Computed values

[r²SCAN] MgAuAl in F-43m, #216: transparency bandwidth above the lowest plasmon energy = 0.00 eV, width of the photon-energy range with indefinite permittivity = 0.00 eV, chroma = 17, L* colour parameter = 94, a* (+ red, − green) = -5, CIELAB b* = 16
[r2SCAN+D4] LiI3 in P-62m, #189: transparency bandwidth above the lowest plasmon energy = 1.59 eV, width of the photon-energy range with indefinite permittivity = 4.23 eV, chroma = 0.00, L* colour parameter = 68, a* (+ red, − green) = 0.00, CIELAB b* = 0.00
[r²SCAN] LiMg4Au5Ge5 in Imm2, #44: transparency bandwidth above the lowest plasmon energy = 0.00 eV, width of the photon-energy range with indefinite permittivity = 0.00 eV, chroma = 48, L* colour parameter = 81, a* (+ red, − green) = 4, CIELAB b* = 48
[r²SCAN] ScTiN2 in P4/nmm: transparency bandwidth above the lowest plasmon energy = 0.00 eV, width of the photon-energy range with indefinite permittivity = 0.40 eV, chroma = 5, L* colour parameter = 52, a* (+ red, − green) = 3, CIELAB b* = -4
[r2SCAN+rVV10] Ba5Au4Te3 in P-3m1, #164: transparency bandwidth above the lowest plasmon energy = 0.00 eV, width of the photon-energy range with indefinite permittivity = 0.38 eV, chroma = 10, L* colour parameter = 62, a* (+ red, − green) = -1, CIELAB b* = 10
[r²SCAN] Dy2Sc2S5 in C2/m, #12: transparency bandwidth above the lowest plasmon energy = 0.06 eV, width of the photon-energy range with indefinite permittivity = 0.00 eV, chroma = 20, L* colour parameter = 35, a* (+ red, − green) = 6, CIELAB b* = -19
[r2SCAN+rVV10] K5Bi4 in C2/m, #12: transparency bandwidth above the lowest plasmon energy = 0.00 eV, width of the photon-energy range with indefinite permittivity = 0.19 eV, chroma = 6, L* colour parameter = 59, a* (+ red, − green) = 1, CIELAB b* = -6
[r²SCAN] Sr2Pt in Fm-3m, #225: transparency bandwidth above the lowest plasmon energy = 0.00 eV, width of the photon-energy range with indefinite permittivity = 0.00 eV, chroma = 27, L* colour parameter = 87, a* (+ red, − green) = -15, CIELAB b* = 23
[r2SCAN+rVV10] NaY4Se5 in R-3m, #166: transparency bandwidth above the lowest plasmon energy = 0.63 eV, width of the photon-energy range with indefinite permittivity = 0.41 eV, chroma = 49, L* colour parameter = 44, a* (+ red, − green) = 48, CIELAB b* = 8
[r²SCAN] AuIr2S4 in P2/m: transparency bandwidth above the lowest plasmon energy = 0.00 eV, width of the photon-energy range with indefinite permittivity = 0.16 eV, chroma = 6, L* colour parameter = 61, a* (+ red, − green) = -2, CIELAB b* = -5